crystal & symmetry & system & method & remark & result \\
\hline
Ta_Si in NbSi₂(101̄2) (Si-terminated, top-plane site) & - & - & BEEF-vdW on rescaled rev-vdW-DF2 geometries & the same calculation in rev-vdW-DF2 missed its lab check on pure metals & substitution energy (Ta taken from solid Ta, Si returned to solid Si) 2.17 eV; segregation energy (from the like site 4.1 Å deep, negative if this site is favored) 0.36 eV \\
amorphous indium gallium zinc oxide with an atomic ratio of In:Ga:Zn = 2:1:2 & - & Ga atom (bonded to 5 O; 3.50 Å from the defect) at interstitial H (charge -1; as H on metal; nearest metals Zn at 1.8 Å, In at 1.8 Å, Zn at 3.0 Å, Ga at 3.0 Å and In at 3.0 Å) & LAK on r2SCAN geometries & such values missed their lab check; a learned potential made the glass; usually not the lowest form at this charge; includes a lasting rearrangement of the glass & quadrupole coupling C_Q of ⁷¹Ga 10.7 MHz \\
interstitial O in a stack of orthorhombic Hf0.5Zr0.5O2 between W(001) electrodes & - & 1.9 Å from the electrode's outer plane at interface 1, 7.5×10¹³ per cm² & PBEsol & one site in one model; the oxide holds a little charge at the Fermi level; only its sign was checked against measurements & shift of the electron barrier (positive if the effective work function rises) -0.03 eV \\
gaseous NbO(OMe)3 & - & name: trimethoxooxoniobium & ωB97X-D3(BJ) & - & shortest Nb-O distance (center to ligand) 1.700 Å; longest Nb-O distance (center to ligand) 1.892 Å; smallest O-Nb-O angle 108 degrees; largest O-Nb-O angle 111 degrees \\
the reaction cyclo[C(CH2CH3)(O)CHCHCHCHCH]* + O* → cyclo[C(CH2CH3)(O)CCHCHCHCH]* + OH* on Mo(321) & - & - & RPBE//rev-vdW-DF2 & - & activation barrier from the separately adsorbed reactants 1.67 eV \\
WC & P-6m2 & Co migration by the vacancy mechanism, on C's site, paired with a vacancy of C & PBEsol on r2SCAN geometries & the same calculation in r2SCAN missed its lab check & activation energy of diffusion at a fixed vacancy concentration 2.18 eV \\
H interstitial in amorphous In-Ga-Zn-O (In:Ga:Zn = 3:1:1) & - & - & HISS & a learned potential made the glass; not checked against measurements & standard deviation over samples of the transition level (+1/-1, between each charge's most stable site, counting only the hydride at -1) 0.11 eV \\
Cu_2/SiO₂(101) (α-cristobalite, 4.9 Si-H nm⁻²) & - & unreacted with the surface & r2SCAN+rVV10 & this method missed its lab check & energy of the heaped or upright form less the flat-lying form 0.24 eV \\
gaseous NiCl2 & - & - & PBE0-D3(BJ) & - & energy of the broken-symmetry singlet relative to the triplet 56.2 kJ/mol \\
diamond cubic Si & Fd3̄m & substitutional B adjacent to an interstitial C atom, charge 0, spin 1/2, about C2v symmetry, nucleus: Si with 4 Si at 2.35 to 2.36 Å, 5.41 Å from the atom with the most spin, mean of 4 alike & HSE06 & the isotropic part lacks core polarization & isotropic ²⁹Si hyperfine coupling a -10.8 MHz; axial ²⁹Si hyperfine coupling b (A∥ = a + 2b) -1.01 MHz \\
amorphous indium gallium zinc oxide with an atomic ratio of In:Ga:Zn = 1:3:6 & - & O atom (bonded to 2 In and 1 Zn at 1.90 to 2.11 Å), defect-free, quenched sample 3 & r2SCAN with semicore states & such values missed their lab check; a learned potential made the glass & quadrupole coupling C_Q of ¹⁷O 5.97 MHz \\
an isolated pair of neutral K and Zr atoms & - & lowest electronic state found, positive if the Zr end is positive & scalar-relativistic r2SCAN & - & dipole moment (0.25 Å apart) 2.29 D; dipole moment (0.3 Å apart) 1.69 D; dipole moment (0.35 Å apart) 0.70 D; dipole moment (0.4 Å apart) 0.92 D; dipole moment (0.45 Å apart) 0.73 D; dipole moment (0.5 Å apart) 0.57 D \\
CaMgSi₂O₆ in the amorphous state & - & reaction Si-O + H2O → Si-OH + H-O of one molecule with one Si-O bond, at one 1.59 Å bond picked as typical, with the attacked Si bonded to 4 O, and the leaving O to 1 Si and 2 Ca at angles of 129° and 130° to the bond, at the transition state & r2SCAN+rVV10 & a learned potential made the glass; other bonds change too; the highest of 2 saddles; the attacked bond doesn't fully break; a higher saddle may lie on the way & imaginary wavenumber with the rest of the glass held still 375 cm-1; distance from the attacked Si to the leaving O 1.57 Å; distance from the attacked Si to the molecule's O 3.43 Å; distance from the molecule's O to the transferred H 1.35 Å; distance from the leaving O to the transferred H 2.37 Å \\
cobalt at the Σ5 (310)[001] symmetric tilt grain boundary in bcc niobium & - & substituting for Nb 1.8 Å from the boundary plane, one solute atom per 0.86 nm² & r²SCAN & this method missed its lab check; the two sides sheared, so it depends on the coverage & segregation energy from a substitutional site in bulk Nb (negative if bound) -0.42 eV \\
amorphous In-Ga-Zn oxide (In:Ga:Zn = 4:1:1) & - & In atom (neighbours O at 2.15, 2.15, 2.16, 2.18, 2.20 and 2.25 Å; nearest metal Ga at 3.14 Å; 2.71 Å from the defect) at interstitial H (charge +1; as a hydroxyl; nearest metals Zn at 2.2 Å, Zn at 2.3 Å, In at 2.7 Å, In at 2.7 Å and In at 2.8 Å) & r2SCAN ΔSCF & not checked against measurements; a learned potential made the glass; includes a lasting rearrangement of the glass; without the cell's charged background, about 0.2 eV higher per unit of positive charge & core-level In 3d binding-energy shift (relative to its element's mean in the defect-free film) 0.14 eV \\
a-InGaZnO₄ (cooling rate 270 K/ps) & - & defect-free, quenched sample 4 & r2SCAN ΔSCF & such values missed their lab check; a learned potential made the glass & change in the mean binding-energy difference O 1s less In 3d (relative to crystalline In2O3) 0.15 eV; change in the mean binding-energy difference O 1s less Ga 2p (relative to crystalline β-Ga2O3) -0.50 eV; change in the mean binding-energy difference O 1s less Zn 2p (relative to crystalline ZnO) -0.42 eV \\
C interstitial near SiO₂ on polar-face 4H-SiC & - & 0.7 Å into the 4H-SiC from interface 2, the C face, (000-1), of 4H-SiC against SiO2, bonded to 1 C + 3 Si at charge +2, bonded to 1 C + 1 H + 2 Si at charge -2 & HISS & one site in one model; the same calculation in HSE06 missed its lab check & effective correlation energy U (charge +1) 0.92 eV \\
monoclinic HfO₂(001) slab supported on non-crystalline SiO₂ & - & Si atom (bonded to 4 O at 1.59 to 1.67 Å; 3.2 Å from the defect's centre; 1.2 Å into the amorphous SiO2 from the interface) at interstitial Hf (charge +4; 1.4 Å into the amorphous SiO2 from the interface) in a stack & HSE06 ΔSCF & atoms' shifts narrowly missed their lab check; one small model of the interface; includes a wider rearrangement of the stack; atoms move off their sites; the frozen core made Si's shifts 12% too large in test molecules & core-level Si 2p binding-energy shift (relative to the same atom without the defect) 1.20 eV \\
gas-phase dissociation Ru(C6H6)(chd)⁺ → Ru(chd)⁺ + C6H6 & - & chd: 1,3-cyclohexadiene & ωB97M-V//ωB97X-D3(BJ) & not checked against measurements & dissociation energy at 0 K 2.93 eV \\
HCl on clean Si₀.₅Ge₀.₅(100)-p(2×2) with buckled dimers & - & coverage 0.82 per nm², reacted: split into Cl (on Si) and H (on Ge), 1 Cl-H bond opened & r2SCAN+rVV10 & this method missed its lab check; one random arrangement of the alloy; other products may be lower & reactive adsorption energy from the gas (negative if exothermic) -2.45 eV \\
a single Cu adatom on Ta(110) with Sn in a quarter of its top layer & - & - & PBEsol & the same calculation in r2SCAN+rVV10 missed its lab check on metal adatoms; the added element's arrangement is assumed & adsorption energy from the free atom (negative if bound) -3.698 eV \\
interstitial O in a stack of orthorhombic Hf0.5Zr0.5O2 between TiN(111) electrodes with 5.6 more O per nm² & - & 1.5 Å from the electrode's outer plane at interface 2, 6.3×10¹³ per cm² & r²SCAN & one site in one model; the defect moves or rebonds away from this site & number of Bader electrons that the electrode gains from the defect -0.61; length of the O atom's shortest bond, to Ti 2.01 Å; Bader charge of the O atom -1.35 e \\
H_N substitutional defect at the 180° DW on (112̄0) in wz-AlN & - & the armchair inversion boundary, charge +2, one defect per 107 Å² of wall & HSE06 on r2SCAN+rVV10 geometries & not checked against measurements; uncorrected for its images' field, which can attract the wall & binding energy to the wall (positive if they attract) 0.368 eV; size of its energy difference between the two domains 0.000 eV \\
hexagonal GaN & - & interstitial Au atom, in its lowest form at each charge & HSE06 & not checked against measurements & relaxation volume (charge +1, Fermi level at the valence band top) 23.2 Å³; relaxation volume (charge +1, Fermi level at the conduction band bottom) 29.3 Å³; slope of the formation energy with tensile biaxial strain in the (001) plane (charge +1, Fermi level at the valence band top) -396 meV/%; slope of the formation energy with tensile strain under uniaxial stress along [100] (charge +1, Fermi level at the valence band top, minimum over orientations) -163 meV/%; slope of the formation energy with tensile strain under uniaxial stress along [100] (charge +1, Fermi level at the valence band top, maximum over orientations) -78 meV/% \\